Simulation summary

compound; system; theory; remark; change in the electron barrier on polarization switching (pointing away from the electrode minus toward it) [eV]
a shorted capacitor of tetragonal (P4mm) PbZr0.5Ti0.5O3 (001) between TiC(001) electrodes; 16 cation planes thick, ending in (Zr,Ti)O2 below and PbO above, ordered alloy, rock-salt TiC strained to fit the film, abrupt single-domain model, at the bottom electrode; TASK on r2SCAN+rVV10 geometries; "the same calculation in r2SCAN+rVV10 missed its lab check; the electrode is strained by up to 7.7%; carriers spilled into the film in r2SCAN+rVV10, so barriers and fields reflect a pinned band edge, not the interface; includes any change in the interface's bonding"; 1.20